According to r2SCAN+D3(BJ), InGaNAs(11-20) (space group P3m1) (7.2 Å thin film) has a computed smallest direct gap of 0.586 eV.